DFT results

At the r²SCAN level, Ga7Ge2 (P2/m) shows a volumetric mass density of 5.75 g/cm³, a decomposition energy ΔE_d (compound minus competing phases) of 52 meV atom⁻¹, a crystal binding energy relative to isolated atoms of 3.02 eV atom⁻¹ and a Fermi-level density of states of 0.17 per eV per atom.

According to r2SCAN+rVV10, Bi2Po2Te (R-3m, no. 166) has a volumetric mass density of 8.85 g/cm³, a decomposition energy ΔE_d (compound minus competing phases) of -15 meV atom⁻¹ and a crystal binding energy relative to isolated atoms of 2.71 eV atom⁻¹.